{"formula": "cubic YSn₃", "xc": "r2SCAN", "net magnetic moment μ [μB/atom]": 0.0}
{"formula": "Ag3Cl4", "sg": "Pm-3m", "xc": "r2SCAN", "ΔHf [eV/atom]": -0.6}